Computed values

When monoclinic Sn3Te2 [P21/m] is calculated with DFT (PBEsol), the density of states N(E) averaged over approximately EF ± 0.2 eV is 0.360 states/eV per atom.
We ran DFT (r2SCAN) on a monoclinic In2Ni3Sb2(010) slab [Cm] (6.1 Å thick) and found that its density of states N(E) averaged over approximately EF ± 0.2 eV is 0.547 states/eV per atom.
We ran DFT (PBEsol) on a tetragonal TiLuN2(110) slab [P4/mmm] (8.9 Å thick) and found that its density of states N(E) averaged over approximately EF ± 0.2 eV is 0.229 states/eV per atom.
We ran WC on a thin film exposing the (0001) face of antimony (approximately 11 Å thick) (remark: doubtful) and found that its density of states N(E) averaged over approximately EF ± 0.2 eV is 0.071 states/eV per atom.
When dhcp aluminum [P63/mmc] is calculated with DFT (PBE), the density of states N(E) averaged over approximately EF ± 0.2 eV is 0.411 states/eV per atom and the average Fermi velocity is 13.03 10⁵ m/s.
When Fe2PtPd [Pmmm] is calculated with DFT (PBE), the density of states N(E) averaged over approximately EF ± 0.2 eV is 0.630 states/eV per atom, the average Fermi velocity is 4.579 10⁵ m/s, the spin polarisation near the Fermi level is -46.61 % and the maximum spin magnetic moment on a single atom is 3.030 μB.
We ran PBE+D3 on Sr2CuO3 [Immm] and found that its density of states N(E) averaged over approximately EF ± 0.2 eV is 0.121 states/eV per atom.
We ran DFT (r2SCAN) on a cubic tellurium(111) slab [Pm-3m] (14.5 Å thick) (remark: doubtful) and found that its density of states N(E) averaged over approximately EF ± 0.2 eV is 0.529 states/eV per atom.